Computed values

## (110)-oriented cubic SiN₂ surface in Pa-3, cubic, film 7.9 angstroms in thickness
BEEF-vdW results
remark: doubtful: it includes the strain energy of another functional's geometry
surface energy γ: 4.43 J/m^2

## NiPd3Pt4Sn4 in Cm
r2SCAN results
mean atomic volume: 17.2 Å³/atom

## monoclinic Hf₄NbCN₄ in Cm, monoclinic, neutral nitrogen monovacancy (site 4 of 4), supercell of 30 atoms
MS-PBEl results
density of electronic states g(E) within roughly 0.4 eV on either side of the Fermi level: 0.321 states/eV per atom

## (11-20)-oriented hexagonal LaNiSb surface in P6₃/mmc, hexagonal, film 8.7 angstroms in thickness
HSE06 results
calculated minimum direct energy gap: 0.560 eV